formula	space group	system	functional	result
Mg2P2Sr	#164	-	N12-SX	computed lowest direct bandgap 2.977 eV
Rh3Ru	#47	-	GGA-PBEsol	compression modulus 309 GPa
Sc2Si2Zn	#127	-	MACE-MPA-0 (machine-learned potential)	C44 82.47 GPa; ν_VRH 0.217; aggregate compressional wave velocity V_P 6.441 km s⁻¹; isotropic aggregate V_S 3.874 km s⁻¹; Debye temperature from elastic wave velocities 493.0 K
Na2AlGaTe4	I-42m	-	r²SCAN	volume 29.3 Å3/atom
Nb3Mo5	Amm2	-	r²SCAN	EPC constant λ 0.291; electron mean free path at 300 K 15.07 nm
AgBaSrZn	#160	-	HSE	E_f -0.20 eV atom⁻¹
half-Heusler NbRhSn	-	+1.5% uniaxial strain along [111], other dimensions held	PBEsol+SOC	computed lowest direct bandgap 0.780 eV
Cs2HgClBr3	Immm	+1% biaxial strain in the (100) plane, other dimensions held	PET-OMAD-S (machine-learned potential)	energy difference ΔE with respect to the unstrained lattice 0.898 meV per atom; mean in-plane normal stress in the tension-positive convention 0.366 GPa